First-principles data

Al2O3 (space group P63/mmc)
functional: r²SCAN
formation energy per atom: -3.21 eV atom⁻¹
measured: Al2O3 (corundum, R-3c): formation enthalpy -1675.7 kJ/mol (single crystal, 298.15 K, combustion calorimetry)